DFT results

perovskite-type SrTiO3 in which lanthanum replaces 6 of the strontium atoms and aluminum replaces 6 of the titanium atoms in 8 formula units, one quasi-random cell, stress-free, space group Ama2 by HSE06 on r2SCAN+rVV10 geometries (remark: not checked against measurements) → theoretical bandgap 4.30 eV
MoS2-MoS2-WS2 van der Waals stack with stacking sequence AbA-CaC-AbA from the bottom up, sites lettered from the bottom, anions in capitals, strained to a common lattice by HSE06 on r2SCAN+rVV10 geometries (remark: not checked against measurements) → proportion of the conduction-band-edge state localised in layer 2 from the bottom 100 %, proportion of the conduction-band-edge state localised in layer 3 from the bottom 0.00 %
NF3 adsorbed on bare bixbyite Y2O3(111), coverage 0.52 per nm², reacted: split into NOF (with O from the surface, on Y) and 2 × F (on Y), 2 F-N bonds opened by RPBE-D3//r2SCAN+rVV10 (remark: not checked against measurements; other products may be lower) → energy of reactive adsorption from the gas phase, negative for exothermic adsorption -6.01 eV
an O vacancy with added N near the interface of amorphous Al2O3 on amorphous InGa3Zn2O8, 4.9 Å into the amorphous InGa3Zn2O8 from interface 1 by HSE06 (remark: one site in one model) → net magnetic moment (spin only) in charge state +2 1 μB, nearest-neighbor distance of the N atom, to O, charge state +2 1.31 Å, IAO partial charge on N (charge state +2) -0.32 e, largest Hirshfeld atomic magnetic moment, on N, in charge state +2 0.53 μB
electron-impact ion-pair formation from gas-phase CoH(CO)2 producing CoH(CO)⁻ and CO⁺ by r2SCAN-D4//ωB97X-D3(BJ) (remark: not checked against measurements; the double hybrid and the other functionals disagree) → thermochemical onset at 0 K 13.74 eV
amorphous ternary oxide containing gallium and zinc in a mole ratio of 1 to 1, O atom (bonded to 1 Ga and 3 Zn; 2.77 Å from the defect) at interstitial H (charge -1; as a hydroxyl; nearest metals Ga at 2.4 Å, Zn at 2.4 Å, Zn at 2.7 Å, Zn at 3.1 Å and Zn at 3.2 Å) by r²SCAN (remark: such values missed their lab check; a learned potential made the glass; metals trap two of the electrons, and in HSE06 such forms are almost never as stable as charge +1; includes a lasting rearrangement of the glass) → ¹⁷O quadrupole coupling C_Q (eQV_zz/h) 4.36 MHz, asymmetry parameter η of the electric field gradient tensor 0.84
InGaZnO4 (P2/m), chromium-on-gallium substitution, Ga and Zn ordered in rows, charge +2, spin 1/2, about Cs symmetry, nucleus: Ga with 5 O at 1.86 to 2.10 Å, 3.33 Å from the atom with the most spin, mean of 2 alike by DD-PBE0 on HSE06 geometries → CQ(⁶⁹Ga) 26.0 MHz, Voronoi spin population of the atom 0.000 electrons
polar o-phase (Pca21) HfO2 (001) film with 6 layers of metal ions and vacuum on both sides, polar axis c, with 2 NH3 taken up on each face per 26 Å² cell, faces named by its polarization as cut by r2SCAN+rVV10 (remark: not checked against measurements; the film left that phase as it relaxed, and what it became depends on the search) → surface excess energy per unit area relative to the parent crystal and gaseous NH3 at 0 K, averaged over both sides 0.566 J m⁻², total energy referenced to the bulk monoclinic (P21/c) crystal and isolated NH3 molecules at T = 0 K 198.9 meV per cation
bare α-Al2O3(0001), ordered monolayer of the phosphonic acid C11H25O3P (R-PO(OH)2 → RPO3H* + H*, R = undecyl, H* on a surface anion), 3.41 molecules per nm², 2 per cell by rev-vdW-DF2 (remark: this kind of calculation missed its lab check; such changes were mostly too negative; protons moved, so the layer isn't quite the equation's product; includes a rearrangement of the surface) → ΔWF upon coating (vacuum-level offset, band bending not included) 0.05 eV
shorted BaTiO3-based FeCAP (P4mm phase, (001) orientation) with Pt(001) electrodes, 13 cation planes thick, ending in TiO2, fcc Pt strained to fit the film, abrupt single-domain model, planes counted from the interface that the polarization points away from by r2SCAN+rVV10 (remark: not checked against measurements) → polar cation–anion off-centring along the film normal in cation layer 13 0.11 Å
Sr-doped polar orthorhombic ZrO2 (Pca2₁) with Sr on 3.12% of cation sites and charge-compensating vacancies on 1.56% of O sites, (001) film at -2% biaxial strain, one quasi-random Zr31SrO63 cell, uniform polarization reversal with the polar and spacer layers swapping roles by r²SCAN (remark: the same calculation in r2SCAN+rVV10 missed its lab check; real films switch at far lower fields) → intrinsic coercive field for forward switching, from the steepest slope of the energy path 9.1 MV/cm, intrinsic Ec from the steepest slope of the path (backward) 7.3 MV/cm
clean GaP (110) facet, reaction Mg(C5H5)2(g) → MgC5H5* + C5H5* (dissociative adsorption; MgC5H5 goes to the P atom and C5H5 to the Ga atom) at two bonded surface atoms (bare Ga and bare P), 1.25 nm² cell by r2SCAN+rVV10 (remark: the saddle covers only part of the step) → Bader charge on the reacting P atom in the transition state -1.01 e, Bader charge on the reacting Ga atom in the transition state 0.89 e, Bader charge on the reacting Mg atom in the transition state 1.69 e
La2InGe2 (P4/mbm), r2SCAN structure by r²SCAN → a-axis ρ₀λ figure of merit in the constant-mean-free-path approximation 34.1 ×10⁻¹⁶ Ω m², (ρ₀λ)_c, constant mean free path 14.6 ×10⁻¹⁶ Ω m², resistivity-mean free path product ρλ in the constant-λ approximation (from the orientationally averaged conductivity) 23.6 ×10⁻¹⁶ Ω m²
substitutional Ta at the Al site 4.3 Å below the Al/Rh-terminated RhAl(110) surface by BEEF-vdW on rescaled rev-vdW-DF2 geometries (remark: the same calculation in rev-vdW-DF2 missed its lab check on pure metals) → substitution energy of Ta for Al relative to bulk Ta and bulk Al 1.57 eV
reaction Ti(CH3)2(Cp)* → Ti(CH3)(Cp)* + CH3* on C49-TiSi2(021) by non-spin-polarized r2SCAN+rVV10//rev-vdW-DF2 in VASP (remark: the same calculation in rev-vdW-DF2 missed its lab check; these minima needn't be the lowest) → ΔE‡_fwd relative to the local minimum adjoining the TS on the reactant side 0.271 eV, reverse barrier height measured from the first local minimum past the saddle point 0.670 eV
amorphous SiO2 with 4.1×10¹⁴ OH/cm², (1-ethyl-1,4-cyclohexadiene)(ethylbenzene)ruthenium adsorbed on a full inhibitor layer of butylphosphonic acid (bound by BuPO3H2 + OH* → PC4H10O3* + H2O; 3.4 per nm²), less one molecule per cell,, 1.45 nm² cell by rev-vdW-DF2//r2SCAN+rVV10 (remark: not checked against measurements; one patch of a glass that a learned potential made; the slab has a lower form) → adsorption energy for molecular (undissociated) adsorption, negative if favourable -0.89 eV
stepped Si(001)-2x1:Cl surface, SB steps, rebonded edge structure, reaction SiH4(g) + Cl* → SiH3* + HCl(g) (exchange with a surface group; the two bonds swap partners) at a surface Si atom that is rebonded to a step, 4.73 nm² cell by HSE06-D3(BJ)//r2SCAN+rVV10 (remark: not checked against measurements) → ΔE‡ (from the adsorbed state) 1.82 eV, ETS − E(separated reactants) 1.50 eV, ΔE‡_rev (adsorbed products) 1.12 eV, Ea,overall incl. desorption (largest energy increase from any state to a later one) 1.82 eV
c-[CCH2CH(O)CHCHCH]* + O* → c-[CCHCH(O)CHCHCH]* + OH* on Mo(110) by rev-vdW-DF2 (remark: this method missed its lab check) → Ea relative to separately adsorbed reactants 1.44 eV
C (Fd-3m), interstitial O, neutral by HSE06 (remark: from a small supercell, whose images affect the defect strongly) → O self-force constant along the softest principal axis 5.2 eV/Å², on-site force constant of O along the intermediate principal axis 32.7 eV/Å², maximum principal value of the onsite force-constant tensor Φii of the oxygen atom 155 eV/Å²
solute O at the Mo(110)/bcc-Ta(110) CSL heterointerface, one solute atom per 0.63 nm², matched at 9:8 surface cells, rotated by 19.5°, Ta strained by 1.1% and 1.1% by r²SCAN (remark: this method missed its lab check; an idealized interface, with no sites tried inside the Ta; an atom of the conductor has entered the other material) → Rice-Wang change in cleavage work per impurity atom (negative when embrittling), impurity left on the Ta side of the cleaved interface -2.55 eV, segregation-induced change in ideal work of fracture per unit area, solute ending up on the Ta fracture surface -0.65 J m⁻²
RuCl2(CO)2(ads) → RuCl2(CO)(ads) + CO(ads) on I-covered Ru(0001), initial I coverage 4.9 atoms nm⁻², 1.02 nm² cell by rev-vdW-DF2 (remark: this method missed its lab check on clean surfaces' barriers; the barrier may be too low, as DFT didn't follow the whole path; it binds differently on the clean surface) → ΔETS relative to the clean surface (gas-phase reference for both) 2.36 eV
the gas-phase dissociation MoO(NMe2)2 → Mo(NMe2)2 + O by r2SCAN-D4//ωB97X-D3(BJ) (remark: not checked against measurements) → bond dissociation energy (BDE) at 0 K 6.79 eV
4H-SiC, interstitial molybdenum, in its lowest form at each charge by DD-r2SCAN (remark: the spin is unsure; not checked against measurements) → lowest principal elastic dipole moment at charge +2 and EF = Ev (positive sign: defect expands the lattice) 9.2 eV, intermediate principal component of the defect elastic dipole in charge state +2, Fermi energy at the valence-band maximum, positive for a defect that expands the host 25.5 eV, largest principal value of the elastic dipole tensor in charge state +2 with the Fermi level at the VBM (positive for lattice expansion) 30.2 eV
amorphous indium gallium zinc oxide with an atomic ratio of In:Ga:Zn = 3:2:1, O atom (bonded to 3 In; 3.78 Å from the defect) at an O vacancy (charge +2; the missing O was bonded to 2 In and 1 Ga; nearest metals In at 2.0 Å, In at 2.4 Å, Ga at 2.6 Å, Ga at 3.0 Å and Ga at 3.4 Å) by r²SCAN (remark: such values missed their lab check; a learned potential made the glass) → ¹⁷O quadrupole coupling C_Q (eQV_zz/h) 4.95 MHz, asymmetry parameter η of the electric field gradient tensor 0.72